| compound | system | method | remark | energy of the transition state relative to the neutral passivated site alone and a free H atom [eV] |
|---|---|---|---|---|
| threefold-coordinated As atom (two Ga neighbors, one Al neighbor, one dangling bond) near the Al2O3/As-terminated GaAs(001) interface | 1.0 Å into the GaAs from interface 2, the lower As-terminated (001) face of GaAs against Al2O3, total charge 0, reaction: among the atoms of As• + HF, a step that breaks As-H and Al-F and forms As-H and Al-F | HISS | one path at one site in one model; a more direct path may be much lower; the dangling bond's spin starts on another atom; an end point may not be fully relaxed; more than one step, with one saddle converged; not checked against measurements | -1.19 |
| an As dangling bond (backed by three Ga) near the interface of HfO2 on GaAs(110) | 1.3 Å into the GaAs from interface 1, the upper (110) face of GaAs against HfO2, total charge 0, reaction: As• + H2 → As-H + H | RPBE | one path at one site in one model; the released atom ends up bonded, not free; an end point may not be fully relaxed; no saddle lies above both ends; not checked against measurements | -0.67 |